Calculated properties

[PBE] BaSrTi2O6 (space group #225), ε_[111] = -1.5%, uniaxial: average electron effective mass = 0.54 m₀